Relaxed structures from a DFT study of the reaction O-Zr(NMe2)3* + N2H4 → O-Zr(NMe2)2(NHNH2)* + HNMe2 (co-reactant's ligand exchange; following O-H* + Zr(NMe2)4 → O-Zr(NMe2)3* + HNMe2; the grafted Zr is bonded to one O and one OH of the surface) on α-cristobalite SiO2(101) with 4.9 single silanols per nm²

They can include metastable forms, forms that only their symmetry keeps from distorting, and reference structures, such as a clean host or a free molecule. Many lattices were held, and may come from another functional. Learned potentials proposed many of the starting structures, and made any amorphous part.

A slab (6 C, 33 H, 3 N, 64 O, 32 Si and 1 Zr atoms), relaxed in r2SCAN+rVV10 with the first 40 atoms held:
139
Lattice="12.8567 0 0 -2.0524 12.6918 0 0 0 25" pbc="T T F"
H 7.08 2.814 6
H 3.353 5.987 6
H -0.375 9.16 6
H 8.755 12.333 6
H 1.73 0.184 6.474
H 10.859 3.357 6.474
H 7.132 6.53 6.474
H 3.405 9.703 6.474
O 5.86 1.102 7.332
O 2.133 4.275 7.332
O 11.262 7.448 7.332
O 7.535 10.621 7.332
Si 6.589 2.542 7.355
Si 2.862 5.715 7.355
Si -0.866 8.888 7.355
Si 8.264 12.061 7.355
Si 2.254 0.294 7.843
O 9.266 0.518 7.774
Si 11.383 3.467 7.843
O 5.539 3.691 7.774
Si 7.656 6.64 7.843
O 1.812 6.864 7.774
Si 3.929 9.813 7.843
O 10.942 10.037 7.774
O 0 2.816 7.898
O 9.129 5.989 7.898
O 5.402 9.162 7.898
O 1.675 12.335 7.898
Si 5.232 0.017 8.345
O 2.383 1.84 8.29
Si 1.505 3.19 8.345
O 11.512 5.013 8.29
Si 10.634 6.363 8.345
O 7.785 8.186 8.29
Si 6.907 9.536 8.345
O 4.058 11.358 8.29
O 7.806 2.577 8.414
O 4.078 5.75 8.414
O 0.351 8.923 8.414
O 9.48 12.096 8.414
Si 9.108 1.72 8.853
O 10.408 2.677 8.867
Si 5.379 4.892 8.853
O 6.68 5.85 8.865
Si 1.652 8.063 8.852
O 2.953 9.021 8.866
Si 10.78 11.238 8.853
O -0.775 12.193 8.867
O 5.228 0.682 9.815
O 1.526 3.831 9.823
O 10.66 7.004 9.824
O 6.911 10.187 9.825
O 1.469 7.458 10.339
O 10.568 10.661 10.348
O 8.938 1.143 10.357
O 5.196 4.318 10.352
O 0.073 2.167 11.249
O 9.19 5.344 11.234
O 5.467 8.515 11.235
O 1.721 11.713 11.213
Si 4.543 0.444 11.257
Si 0.856 3.589 11.266
Si 9.983 6.759 11.261
Si 6.255 9.929 11.271
O 3.548 1.655 11.632
O -0.169 4.8 11.585
O 8.964 7.968 11.589
O 5.227 11.12 11.648
Si 9.411 1.365 11.892
Si 5.662 4.535 11.889
Si 1.934 7.7 11.873
Si 11.073 10.857 11.877
O -0.316 10.231 12.082
O 10.877 0.76 12.179
O 7.133 3.921 12.152
O 3.404 7.09 12.154
O 2.059 9.27 12.198
O 9.512 2.931 12.269
O 5.792 6.104 12.256
O -1.665 12.422 12.259
O 5.745 0.471 12.352
Si 12.436 1.121 12.393
O 2.002 3.625 12.4
Si 8.678 4.308 12.378
O 11.135 6.776 12.398
Si 4.951 7.475 12.376
O 7.423 9.956 12.39
Si 1.227 10.653 12.353
Si -0.39 5.919 12.737
Si 8.744 9.088 12.74
Si 5.001 12.304 12.72
O 8.342 0.577 12.827
Si 3.327 2.774 12.801
O 4.608 3.771 12.841
O 0.875 6.925 12.826
O 10.02 10.077 12.835
O 8.913 4.999 13.839
O 5.195 8.165 13.837
O 1.514 11.298 13.779
O -0.158 1.791 13.857
H 6.116 8.154 14.141
H 0.765 1.788 14.16
O 2.998 2.121 14.23
H 9.825 4.962 14.165
O -0.731 5.195 14.158
O 8.385 8.36 14.156
O 4.625 11.675 14.2
H -0.321 4.337 14.326
H 8.747 7.477 14.301
H 4.928 10.78 14.409
H 6.37 1.563 14.48
H 3.721 1.685 14.822
H -0.387 12.436 15.143
H 5.785 2.94 15.4
C 6.021 1.867 15.466
Zr 2.424 11.711 15.52
N 4.841 1.107 15.882
H 3.655 8.213 15.931
H 2.025 8.906 15.908
H -1.279 11.273 16.135
H 6.853 1.757 16.176
C -0.507 12.058 16.163
C 2.986 8.922 16.438
N 3.539 10.267 16.45
H 5.567 9.683 16.648
N 0.752 11.545 16.676
H 1.156 0.188 16.786
H 4.062 2.773 16.94
C 4.312 1.714 17.109
C 4.818 10.344 17.117
H 5.209 11.367 17.087
H 3.411 1.195 17.438
H 2.8 8.552 17.459
H 5.048 1.68 17.926
H -0.141 10.186 18.027
C 0.605 10.997 18.006
H 4.747 10.043 18.174
H 1.558 10.599 18.362
H 0.266 11.763 18.722

A slab (6 C, 33 H, 3 N, 64 O, 32 Si and 1 Zr atoms), relaxed in r2SCAN+rVV10 with the first 40 atoms held:
139
Lattice="12.8567 0 0 -2.0524 12.6918 0 0 0 27.5" pbc="T T F"
H 7.08 2.814 6
H 3.353 5.987 6
H -0.375 9.16 6
H 8.755 12.333 6
H 1.73 0.184 6.474
H 10.859 3.357 6.474
H 7.132 6.53 6.474
H 3.405 9.703 6.474
O 5.86 1.102 7.332
O 2.133 4.275 7.332
O 11.262 7.448 7.332
O 7.535 10.621 7.332
Si 6.589 2.542 7.355
Si 2.862 5.715 7.355
Si -0.866 8.888 7.355
Si 8.264 12.061 7.355
Si 2.254 0.294 7.843
O 9.266 0.518 7.774
Si 11.383 3.467 7.843
O 5.539 3.691 7.774
Si 7.656 6.64 7.843
O 1.812 6.864 7.774
Si 3.929 9.813 7.843
O 10.942 10.037 7.774
O 0 2.816 7.898
O 9.129 5.989 7.898
O 5.402 9.162 7.898
O 1.675 12.335 7.898
Si 5.232 0.017 8.345
O 2.383 1.84 8.29
Si 1.505 3.19 8.345
O 11.512 5.013 8.29
Si 10.634 6.363 8.345
O 7.785 8.186 8.29
Si 6.907 9.536 8.345
O 4.058 11.358 8.29
O 7.806 2.577 8.414
O 4.078 5.75 8.414
O 0.351 8.923 8.414
O 9.48 12.096 8.414
Si 9.108 1.72 8.854
O 10.408 2.677 8.866
Si 5.378 4.893 8.853
O 6.68 5.85 8.865
Si 1.652 8.063 8.852
O 2.954 9.021 8.866
Si 10.779 11.238 8.853
O -0.775 12.193 8.866
O 5.229 0.683 9.815
O 1.525 3.83 9.823
O 10.661 7.003 9.825
O 6.913 10.187 9.825
O 1.469 7.458 10.339
O 10.564 10.661 10.348
O 8.938 1.143 10.358
O 5.194 4.317 10.351
O 9.195 5.343 11.239
O 5.474 8.511 11.236
O 1.724 11.71 11.207
Si 4.545 0.441 11.256
O 0.075 2.165 11.25
Si 0.857 3.587 11.266
Si 9.987 6.757 11.264
Si 6.259 9.926 11.272
O 3.549 1.65 11.633
O -0.168 4.797 11.587
O 8.967 7.965 11.595
O 5.229 11.115 11.651
Si 9.412 1.362 11.893
Si 5.662 4.532 11.888
Si 1.936 7.699 11.873
Si 11.073 10.856 11.875
O 7.134 3.918 12.147
O -0.316 10.228 12.072
O 10.877 0.757 12.18
O 3.408 7.09 12.15
O 2.06 9.269 12.199
O 9.512 2.928 12.272
O 5.793 6.1 12.258
Si 1.226 10.651 12.347
O -1.665 12.421 12.259
O 5.746 0.465 12.351
Si 12.436 1.119 12.394
O 2.005 3.624 12.399
Si 8.678 4.305 12.38
O 11.14 6.776 12.399
Si 4.954 7.472 12.376
O 7.428 9.955 12.391
Si -0.386 5.917 12.739
Si 8.748 9.087 12.744
Si 5.003 12.299 12.723
O 8.343 0.575 12.829
Si 3.328 2.77 12.8
O 4.61 3.767 12.841
O 0.88 6.922 12.827
O 10.023 10.076 12.838
O 8.907 4.994 13.843
O 5.196 8.163 13.837
O 1.507 11.3 13.773
O -0.157 1.788 13.858
H 6.116 8.154 14.142
H 0.766 1.786 14.16
O 2.995 2.12 14.23
H 9.817 4.956 14.172
O -0.725 5.194 14.161
O 8.387 8.362 14.161
O 4.628 11.668 14.201
H -0.321 4.334 14.326
H 8.743 7.476 14.303
H 4.919 10.767 14.402
H 6.362 1.558 14.463
H 3.717 1.678 14.82
H -0.392 12.432 15.139
H 5.775 2.932 15.384
C 6.016 1.861 15.45
Zr 2.418 11.701 15.513
N 4.84 1.097 15.872
H 3.644 8.192 15.916
H 2.013 8.882 15.891
H -1.286 11.275 16.137
H 6.852 1.756 16.157
C -0.512 12.058 16.16
C 2.974 8.9 16.421
N 3.525 10.245 16.434
H 5.555 9.668 16.63
N 0.747 11.542 16.671
H 1.156 0.192 16.782
H 4.067 2.763 16.933
C 4.317 1.705 17.101
C 4.803 10.323 17.102
H 5.191 11.347 17.078
H 3.417 1.187 17.435
H 2.788 8.531 17.442
H 5.057 1.671 17.915
H -0.143 10.189 18.03
C 0.603 10.999 18.003
H 4.732 10.016 18.157
H 1.556 10.602 18.36
H 0.266 11.769 18.718

A slab (6 C, 37 H, 5 N, 64 O, 32 Si and 1 Zr atoms), relaxed in r2SCAN+rVV10 with the first 40 atoms held:
145
Lattice="12.8567 0 0 -2.0524 12.6918 0 0 0 27.5" pbc="T T F"
H 7.08 2.814 6
H 3.353 5.987 6
H -0.375 9.16 6
H 8.755 12.333 6
H 1.73 0.184 6.474
H 10.859 3.357 6.474
H 7.132 6.53 6.474
H 3.405 9.703 6.474
O 5.86 1.102 7.332
O 2.133 4.275 7.332
O 11.262 7.448 7.332
O 7.535 10.621 7.332
Si 6.589 2.542 7.355
Si 2.862 5.715 7.355
Si -0.866 8.888 7.355
Si 8.264 12.061 7.355
Si 2.254 0.294 7.843
O 9.266 0.518 7.774
Si 11.383 3.467 7.843
O 5.539 3.691 7.774
Si 7.656 6.64 7.843
O 1.812 6.864 7.774
Si 3.929 9.813 7.843
O 10.942 10.037 7.774
O 0 2.816 7.898
O 9.129 5.989 7.898
O 5.402 9.162 7.898
O 1.675 12.335 7.898
Si 5.232 0.017 8.345
O 2.383 1.84 8.29
Si 1.505 3.19 8.345
O 11.512 5.013 8.29
Si 10.634 6.363 8.345
O 7.785 8.186 8.29
Si 6.907 9.536 8.345
O 4.058 11.358 8.29
O 7.806 2.577 8.414
O 4.078 5.75 8.414
O 0.351 8.923 8.414
O 9.48 12.096 8.414
Si 9.108 1.72 8.855
O 10.407 2.678 8.866
Si 5.377 4.89 8.853
O 6.679 5.849 8.865
Si 1.652 8.063 8.852
O 2.953 9.021 8.865
Si 10.781 11.238 8.856
O -0.776 12.196 8.864
O 5.217 0.707 9.801
O 1.522 3.843 9.817
O 10.653 7.006 9.824
O 6.905 10.177 9.83
O 5.194 4.295 10.344
O 1.477 7.45 10.337
O 8.943 1.149 10.362
O 10.595 10.667 10.357
Si 4.526 0.476 11.24
O 9.15 5.386 11.246
O 1.693 11.751 11.187
O 0.042 2.213 11.25
Si 0.842 3.625 11.257
Si 9.965 6.787 11.26
O 5.443 8.56 11.296
Si 6.243 9.965 11.284
O 3.531 1.687 11.619
O -0.174 4.848 11.564
O 8.966 8.016 11.58
O 5.24 11.184 11.626
Si 9.403 1.393 11.898
Si 5.642 4.536 11.881
Si 1.928 7.722 11.87
Si 11.081 10.896 11.889
O 10.866 0.795 12.212
O 9.505 2.966 12.248
O 7.113 3.927 12.171
O 5.775 6.111 12.2
O 3.388 7.108 12.192
O 2.051 9.299 12.152
O -0.31 10.289 12.15
O -1.675 12.468 12.243
O 5.73 0.497 12.323
Si 1.251 10.695 12.349
Si 12.427 1.163 12.399
O 1.985 3.662 12.393
Si 8.656 4.332 12.381
O 11.112 6.797 12.404
Si 4.941 7.478 12.402
O 7.422 9.996 12.398
Si -0.401 5.952 12.729
Si 8.746 9.131 12.736
Si 4.986 12.346 12.72
O 8.33 0.624 12.845
Si 3.299 2.792 12.799
O 4.584 3.789 12.844
O 0.852 6.972 12.827
O 10.018 10.123 12.845
O 1.635 11.331 13.758
O -0.144 1.827 13.862
O 8.9 5.007 13.852
O 5.206 8.068 13.898
H 0.792 1.848 14.132
O -0.73 5.208 14.145
H 6.141 8.174 14.129
O 2.936 2.134 14.215
H 9.819 4.979 14.157
O 8.404 8.391 14.154
O 4.61 11.727 14.188
H -0.321 4.346 14.291
H 8.736 7.491 14.265
H 6.058 1.634 14.358
H 1.864 9.042 14.728
H 3.603 1.609 14.835
H 5.331 11.454 14.827
H 1.954 0.043 15.116
H 2.991 7.813 15.3
C 5.763 1.876 15.377
H 5.462 2.934 15.383
C 2.322 8.621 15.629
Zr 2.526 11.5 15.556
N 4.671 1.027 15.842
H -1.226 11.549 15.788
H 6.669 1.829 16.016
C -0.382 12.216 16.033
H 1.51 8.179 16.228
N 3.047 9.644 16.378
H 5.34 10.121 16.427
N 5.686 11.078 16.439
N 0.735 11.461 16.572
H 6.902 0.173 16.747
H 1.294 0.278 16.746
N 4.611 11.894 16.937
H 6.52 11.144 17.015
C 4.255 1.531 17.149
H 3.946 2.586 17.082
H 4.339 8.276 17.362
H 3.424 0.946 17.545
H -0.519 10.048 17.517
C 3.579 9.048 17.579
C 0.329 10.717 17.739
H 5.079 1.498 17.889
H 4.493 11.792 17.944
H 1.152 10.109 18.118
H 2.792 8.538 18.16
H 4.03 9.788 18.249
H -0.004 11.386 18.553

A slab (6 C, 37 H, 5 N, 64 O, 32 Si and 1 Zr atoms), relaxed in r2SCAN+rVV10 with the first 40 atoms held:
145
Lattice="12.8567 0 0 -2.0524 12.6918 0 0 0 27.5" pbc="T T F"
H 7.08 2.814 6
H 3.353 5.987 6
H -0.375 9.16 6
H 8.755 12.333 6
H 1.73 0.184 6.474
H 10.859 3.357 6.474
H 7.132 6.53 6.474
H 3.405 9.703 6.474
O 5.86 1.102 7.332
O 2.133 4.275 7.332
O 11.262 7.448 7.332
O 7.535 10.621 7.332
Si 6.589 2.542 7.355
Si 2.862 5.715 7.355
Si -0.866 8.888 7.355
Si 8.264 12.061 7.355
Si 2.254 0.294 7.843
O 9.266 0.518 7.774
Si 11.383 3.467 7.843
O 5.539 3.691 7.774
Si 7.656 6.64 7.843
O 1.812 6.864 7.774
Si 3.929 9.813 7.843
O 10.942 10.037 7.774
O 0 2.816 7.898
O 9.129 5.989 7.898
O 5.402 9.162 7.898
O 1.675 12.335 7.898
Si 5.232 0.017 8.345
O 2.383 1.84 8.29
Si 1.505 3.19 8.345
O 11.512 5.013 8.29
Si 10.634 6.363 8.345
O 7.785 8.186 8.29
Si 6.907 9.536 8.345
O 4.058 11.358 8.29
O 7.806 2.577 8.414
O 4.078 5.75 8.414
O 0.351 8.923 8.414
O 9.48 12.096 8.414
Si 5.38 4.891 8.846
Si 1.651 8.063 8.849
Si 9.106 1.718 8.856
O 10.406 2.678 8.865
O 6.679 5.851 8.864
O 2.952 9.021 8.865
Si 10.785 11.238 8.856
O -0.776 12.2 8.863
O 5.206 0.678 9.815
O 1.52 3.855 9.81
O 10.644 7.016 9.822
O 6.907 10.198 9.818
O 5.213 4.282 10.332
O 1.463 7.439 10.327
O 8.936 1.145 10.361
O 10.63 10.661 10.36
O 0.025 2.237 11.24
Si 0.826 3.647 11.243
Si 4.544 0.519 11.28
O 9.143 5.419 11.264
Si 9.958 6.82 11.262
O 5.401 8.634 11.279
Si 6.22 10.029 11.267
O 1.69 11.807 11.334
O -0.194 4.868 11.542
O 3.559 1.764 11.593
O 8.962 8.05 11.584
O 5.237 11.269 11.58
Si 9.391 1.401 11.896
Si 5.661 4.588 11.856
Si 1.929 7.718 11.853
Si -1.761 10.915 11.897
O 5.809 6.173 12.101
O 3.391 7.096 12.149
O 2.05 9.295 12.121
O 10.858 0.805 12.206
O 9.504 2.981 12.217
O 7.112 3.964 12.205
O -0.305 10.314 12.223
O -1.669 12.495 12.218
O 5.751 0.581 12.355
Si 12.417 1.178 12.381
O 1.967 3.692 12.382
Si 8.665 4.348 12.388
O 11.112 6.831 12.399
Si 4.937 7.51 12.354
O 7.402 10.04 12.378
Si 1.267 10.681 12.435
Si -0.409 5.969 12.712
Si 8.725 9.18 12.724
Si 3.317 2.87 12.764
O 4.575 3.9 12.834
O 0.857 6.97 12.82
O 10.002 10.165 12.836
Si 4.978 12.361 12.756
O 8.33 0.659 12.872
O -0.159 1.839 13.85
O 8.93 4.981 13.872
O 5.173 8.047 13.866
O 1.683 11.164 13.9
H 0.768 1.831 14.14
H 9.863 5.004 14.137
O -0.745 5.214 14.123
H 6.083 8.276 14.103
O 3.031 2.204 14.196
O 8.368 8.468 14.153
O 4.691 11.684 14.18
H -0.345 4.345 14.255
H 8.748 7.597 14.313
H 6.527 1.938 14.751
H 3.78 2.208 14.905
H 6.152 3.641 14.995
H 2.83 7.468 15.113
H 1.533 8.677 15.118
H 5.645 12.142 15.249
H 2.373 0.138 15.418
C 6.215 2.673 15.497
Zr 2.977 11.158 15.463
C 2.341 8.246 15.718
N 4.906 2.314 16.038
N 3.289 9.266 16.132
H 8.136 0.726 16.322
H 6.984 2.757 16.283
N 5.78 12.442 16.288
H 4.873 7.904 16.393
H 4.974 1.394 16.476
H 4.281 4.256 16.504
C 0.359 12.609 16.485
H 1.876 7.756 16.59
H 6.483 11.854 16.742
N 1.537 11.835 16.808
H -0.559 12.058 16.754
N 4.44 12.23 16.759
C 4.356 8.713 16.93
H 2.375 0.878 17.03
C 4.428 3.297 17.008
H 5.092 9.482 17.181
H 3.469 2.972 17.416
H 4.393 12.511 17.733
H 5.134 3.449 17.837
H 3.975 8.292 17.877
C 1.581 11.51 18.214
H 2.441 10.872 18.442
H 0.674 10.967 18.533
H 1.647 12.412 18.853

A slab (6 C, 37 H, 5 N, 64 O, 32 Si and 1 Zr atoms), relaxed in r2SCAN+rVV10 with the first 40 atoms held:
145
Lattice="12.8567 0 0 -2.0524 12.6918 0 0 0 27.5" pbc="T T F"
H 7.08 2.814 6
H 3.353 5.987 6
H -0.375 9.16 6
H 8.755 12.333 6
H 1.73 0.184 6.474
H 10.859 3.357 6.474
H 7.132 6.53 6.474
H 3.405 9.703 6.474
O 5.86 1.102 7.332
O 2.133 4.275 7.332
O 11.262 7.448 7.332
O 7.535 10.621 7.332
Si 6.589 2.542 7.355
Si 2.862 5.715 7.355
Si -0.866 8.888 7.355
Si 8.264 12.061 7.355
Si 2.254 0.294 7.843
O 9.266 0.518 7.774
Si 11.383 3.467 7.843
O 5.539 3.691 7.774
Si 7.656 6.64 7.843
O 1.812 6.864 7.774
Si 3.929 9.813 7.843
O 10.942 10.037 7.774
O 0 2.816 7.898
O 9.129 5.989 7.898
O 5.402 9.162 7.898
O 1.675 12.335 7.898
Si 5.232 0.017 8.345
O 2.383 1.84 8.29
Si 1.505 3.19 8.345
O 11.512 5.013 8.29
Si 10.634 6.363 8.345
O 7.785 8.186 8.29
Si 6.907 9.536 8.345
O 4.058 11.358 8.29
O 7.806 2.577 8.414
O 4.078 5.75 8.414
O 0.351 8.923 8.414
O 9.48 12.096 8.414
Si 1.653 8.066 8.848
Si 9.108 1.72 8.855
O 10.407 2.679 8.865
Si 5.377 4.89 8.852
O 6.678 5.85 8.865
O 2.955 9.021 8.866
Si 10.781 11.237 8.855
O -0.776 12.195 8.864
O 5.229 0.685 9.813
O 1.519 3.846 9.814
O 10.657 7.003 9.825
O 6.898 10.18 9.83
O 5.189 4.29 10.338
O 1.474 7.473 10.342
O 8.948 1.148 10.362
O 10.585 10.655 10.35
O 0.056 2.194 11.241
O 9.157 5.373 11.24
O 1.708 11.721 11.197
Si 4.531 0.452 11.251
Si 0.847 3.61 11.255
Si 9.97 6.775 11.261
O 5.456 8.541 11.282
Si 6.249 9.951 11.286
O 3.539 1.668 11.61
O -0.176 4.827 11.566
O 8.968 8 11.58
O 5.235 11.155 11.66
Si 9.418 1.389 11.897
Si 5.642 4.515 11.877
Si 1.926 7.723 11.873
Si 11.078 10.876 11.882
O 7.116 3.911 12.149
O -0.313 10.261 12.128
O 10.88 0.79 12.206
O 5.775 6.092 12.201
O 3.391 7.12 12.194
O 2.043 9.291 12.227
O -1.668 12.446 12.234
O 5.73 0.467 12.348
O 9.512 2.959 12.255
Si 12.445 1.147 12.398
O 1.996 3.654 12.381
Si 8.656 4.322 12.377
O 11.12 6.783 12.402
Si 4.954 7.463 12.391
O 7.427 9.983 12.396
Si 1.231 10.704 12.385
Si -0.4 5.929 12.729
Si 8.748 9.112 12.739
Si 5.001 12.341 12.73
O 8.346 0.609 12.838
Si 3.298 2.769 12.796
O 4.583 3.77 12.834
O 0.861 6.949 12.827
O 10.02 10.102 12.842
O 8.881 5.007 13.842
O 1.567 11.368 13.786
O -0.111 1.808 13.854
O 5.216 8.069 13.882
H 0.823 1.797 14.138
H 6.148 8.132 14.145
O 8.385 8.374 14.149
O 2.935 2.1 14.201
H 9.783 4.948 14.188
O -0.713 5.206 14.155
H 2.834 9.193 14.172
O 4.635 11.736 14.227
H -0.298 4.351 14.323
H 8.751 7.494 14.298
H 6.201 1.723 14.374
H 3.66 1.616 14.824
H 5.346 11.397 14.783
H 1.395 7.765 15.006
H -0.471 11.851 15.018
N 2.764 9.252 15.187
H 5.469 3.056 15.261
C 5.82 2.018 15.352
H 3.598 8.807 15.555
Zr 2.524 11.655 15.61
N 1.627 8.5 15.67
H 0.848 9.151 15.706
N 4.734 1.144 15.794
H 6.661 2.031 16.061
C -0.542 11.635 16.086
H -1.19 10.753 16.22
H -1.052 12.481 16.573
N 0.778 11.422 16.661
H 7.023 0.284 16.929
H 3.914 2.74 16.929
C 4.21 1.687 17.055
N 3.914 11.161 17.108
H 5.999 11.562 17.25
H 3.337 1.122 17.384
C 5.017 12.027 17.469
H 4.924 9.342 17.573
H 3.145 9.272 17.661
C 4.013 9.912 17.836
H 4.966 1.65 17.854
C 0.669 11.136 18.081
H 0.097 10.212 18.261
H 1.656 11.026 18.531
H 5.024 12.259 18.547
H 0.142 11.948 18.609
H 4.069 10.094 18.922

A slab (6 C, 37 H, 5 N, 64 O, 32 Si and 1 Zr atoms), relaxed in r2SCAN+rVV10 with the first 40 atoms held:
145
Lattice="12.8567 0 0 -2.0524 12.6918 0 0 0 27.5" pbc="T T F"
H 7.08 2.814 6
H 3.353 5.987 6
H -0.375 9.16 6
H 8.755 12.333 6
H 1.73 0.184 6.474
H 10.859 3.357 6.474
H 7.132 6.53 6.474
H 3.405 9.703 6.474
O 5.86 1.102 7.332
O 2.133 4.275 7.332
O 11.262 7.448 7.332
O 7.535 10.621 7.332
Si 6.589 2.542 7.355
Si 2.862 5.715 7.355
Si -0.866 8.888 7.355
Si 8.264 12.061 7.355
Si 2.254 0.294 7.843
O 9.266 0.518 7.774
Si 11.383 3.467 7.843
O 5.539 3.691 7.774
Si 7.656 6.64 7.843
O 1.812 6.864 7.774
Si 3.929 9.813 7.843
O 10.942 10.037 7.774
O 0 2.816 7.898
O 9.129 5.989 7.898
O 5.402 9.162 7.898
O 1.675 12.335 7.898
Si 5.232 0.017 8.345
O 2.383 1.84 8.29
Si 1.505 3.19 8.345
O 11.512 5.013 8.29
Si 10.634 6.363 8.345
O 7.785 8.186 8.29
Si 6.907 9.536 8.345
O 4.058 11.358 8.29
O 7.806 2.577 8.414
O 4.078 5.75 8.414
O 0.351 8.923 8.414
O 9.48 12.096 8.414
Si 1.652 8.066 8.844
Si 9.111 1.721 8.855
O 10.405 2.684 8.864
Si 5.374 4.887 8.858
O 6.676 5.849 8.863
O 2.954 9.022 8.866
Si 10.784 11.237 8.858
O -0.775 12.196 8.863
O 5.216 0.677 9.814
O 1.507 3.887 9.786
O 10.646 7.008 9.825
O 6.889 10.184 9.828
O 5.181 4.292 10.346
O 1.463 7.471 10.334
O 8.982 1.149 10.368
O 10.627 10.651 10.359
O 0.064 2.245 11.237
Si 0.837 3.673 11.229
O 9.09 5.427 11.238
Si 4.504 0.528 11.256
Si 9.938 6.808 11.254
O 5.417 8.582 11.299
Si 6.221 9.988 11.281
O 1.678 11.794 11.292
O -0.22 4.875 11.507
O 3.531 1.766 11.555
O 8.959 8.058 11.56
O 5.216 11.211 11.624
Si 9.436 1.432 11.903
Si 5.599 4.522 11.896
Si 1.898 7.739 11.864
Si 11.081 10.917 11.898
O 9.488 3.011 12.224
O 7.081 3.934 12.183
O 5.743 6.113 12.183
O 3.356 7.126 12.2
O 2.031 9.309 12.193
O -0.317 10.314 12.237
O -1.68 12.491 12.207
O 5.721 0.545 12.341
O 10.899 0.878 12.278
O 2 3.79 12.323
Si 12.482 1.214 12.42
Si 8.618 4.362 12.373
O 11.074 6.797 12.411
Si 4.917 7.476 12.38
O 7.396 10.024 12.395
Si 1.248 10.716 12.432
Si -0.434 5.943 12.7
Si 8.727 9.159 12.725
Si 4.99 12.401 12.693
O 8.348 0.65 12.834
Si 3.226 2.809 12.805
O 0.814 6.979 12.808
O 9.995 10.154 12.842
O 4.552 3.79 12.872
O 8.87 5.033 13.843
O 0.02 1.864 13.852
O 5.158 8.066 13.887
O 1.65 11.283 13.875
H 1.003 1.905 14.041
O 2.795 2.078 14.126
O -0.715 5.181 14.113
H 6.087 8.169 14.144
O 8.364 8.408 14.131
H -0.307 4.313 14.239
H 9.784 4.983 14.159
O 4.644 11.777 14.192
H 8.734 7.527 14.267
H 6.099 1.719 14.452
H 3.294 8.874 14.646
H 5.38 11.702 14.809
H 1.46 7.678 14.877
H 0.799 9.164 14.951
H 3.861 1.466 15.073
N 1.422 8.526 15.437
N 2.724 9.152 15.449
H -0.274 12.179 15.366
C 5.812 1.932 15.48
H 5.648 3.013 15.557
Zr 2.583 11.554 15.66
N 4.581 1.195 15.829
H 5.371 9.77 15.881
H 6.628 1.648 16.153
H -0.991 10.79 16.217
H 3.207 8.8 16.27
C -0.352 11.678 16.335
C 5.369 10.327 16.824
N 0.962 11.317 16.849
H 3.728 2.824 16.872
H 6.309 10.907 16.874
N 4.2 11.167 16.929
H -0.868 12.365 17.023
C 4.003 1.779 17.056
H 3.112 1.224 17.349
H 5.427 9.589 17.642
H 4.728 1.749 17.873
H 0.243 9.805 18.123
C 0.877 10.702 18.157
C 4.171 11.873 18.196
H 3.243 12.445 18.305
H 5.011 12.58 18.303
H 1.866 10.399 18.508
H 0.443 11.392 18.899
H 4.22 11.177 19.049
